First-principles data

Q: What does HISS give for an O atom taking the place of an N dangling-bond atom backed by two Si and one Ga, near the interface of Si₃N₄ deposited on polar-face GaN (1.3 Å into the amorphous Si3N4 from interface 1, the Ga face, (0001), of GaN against Si3N4) (remark: one site in one model; shallow levels aren't counted)?
A: The defect charge q stable over the whole GaN bandgap is 0.00 e.

Task: estimate the r2SCAN result for Al₂O₃/GaN(0001) interface with a nearby oxygen vacancy (1.1 Å into the amorphous Al2O3 from interface 2, the N face, (000-1), of GaN against Al2O3) (remark: one site in one model; shallow levels aren't counted; the defect moves or rebonds away from this site; a lower structure may be missing).
Answer: defect charge q stable over the whole GaN bandgap 2 e

Task: estimate the HSE06 result for interstitial H near the interface of SiO2 on GaN(1-100) (2.9 Å into the amorphous SiO2 from interface 2, bonded to 1 O at charge +1, bonded to 2 Ga at charge -1) (remark: one site in one model; shallow levels aren't counted; its depth differs with its charge).
Answer: defect charge q stable over the whole GaN bandgap 1 e